Calculated properties

With HSE06-D3(BJ)//r2SCAN+rVV10, we obtain for the etch step (*O)2SiF2 + Cl(g) → (*O)SiClF2 + *O• (Cl• breaking the Si-O back bond, from the Si side; once the site has reacted with 1 HF) on α-cristobalite SiO2(101) with 4.9 F per nm² (1.63 nm² cell) (remark: this method missed its lab check on barriers; semilocal DFT tends to lower or remove radicals' barriers) an energy barrier from the adsorbed state of 1.66 eV, a reverse reaction barrier of 0.55 eV and an overall barrier height, max(Ej − Ei) for state j after state i of 1.66 eV.
Calculations on the reaction F* + H* → HF(g) (recombinative desorption) at facing atoms of two dimer rows (Ge-F and Ge-H) on otherwise uncovered germanium (001) surface with 2×1 periodicity (2.56 nm² cell) with HSE06-D3(BJ)//r2SCAN+rVV10 (remark: r2SCAN+rVV10 missed its lab check on barriers) yield an activation energy of 1.82 eV and a ΔE‡_rev (adsorbed products) of 1.04 eV.
With r2SCAN+rVV10, we obtain for the etch step XeF2(g) → F (on 1 Si) + XeF (on 1 Si) (XeF2 breaking its Xe-F bond) on clean Si(111)-(2×2) adatom–rest-atom surface (1.54 nm² cell) (remark: not checked against measurements; no saddle was found) an energy barrier from the start of the reaction path of 0.00 eV.
Calculations on the reaction OH* + NH3 → NH2* + H2O (surface group's replacement) on hydroxyl-terminated β-Ga2O3(010), 5.8 terminal OH and 5.8 bridging OH per nm² (1.37 nm² cell) with RPBE//r2SCAN+rVV10 (remark: not checked against measurements; the barrier may be largely the molecule's release from another site) yield an energy barrier measured from the adsorbed state of 0.99 eV, an ETS relative to separated reactants of 0.57 eV, a ΔE‡_rev (adsorbed products) of 0.40 eV and an overall reaction barrier, maximum energy rise from any state to a subsequent state, including product desorption of 0.99 eV.